Calculated properties

crystal  case  functional  remark  core-level O 1s binding-energy shift (relative to its element's mean in the defect-free film) [eV]
amorphous InGaZnO4  O atom (neighbours Ga at 1.89 Å (which has 4 O), Ga at 1.92 Å (4 O), In at 2.20 Å (5 O), Zn at 2.20 Å (5 O); 2.54 Å from the defect) at an O vacancy (charge +2; the missing O was bonded to 3 In and 1 Ga; nearest metals Ga at 2.2 Å, In at 2.2 Å, In at 2.3 Å, In at 2.6 Å and Ga at 3.4 Å)  r2SCAN ΔSCF  not checked against measurements; a learned potential made the glass; without the cell's charged background, about 0.2 eV higher per unit of positive charge  1.25